Calculated properties

When Sr4SnO6 (#167) is calculated with MN15, the optical transition energy (median) is 12.05 eV.